Crystal & Symmetry & Functional & Result \\
\hline
Ba$_4$SnP & P4/mmm, tetragonal & r2SCAN & calculated E$_g$^SOC 0.00 eV \\
Sc$_6$RuAl$_3$ & P2$_1$/m, monoclinic & r2SCAN & net magnetization 0.00 μB per atom \\